Simulation summary

At the ωB97M-V//ωB97X-D3(BJ) level, gaseous BBr3(NHMe2) (name: tribromo(dimethylamine)boron) shows a contribution of boron 2p atomic orbitals to the molecular orbital holding the excess electron in the dissociated anion of 47 %, a contribution of bromine 4p atomic orbitals to the molecular orbital holding the excess electron in the dissociated anion of 23 %, a contribution of boron 2s atomic orbitals to the molecular orbital holding the excess electron in the dissociated anion of 15 %, a portion of the attached electron's MO in the fragmented anion not spanned by the occupied free-atom shells of 11 % and an RMS radius of the excess-electron orbital in the fragmented anion of 1.8 Å.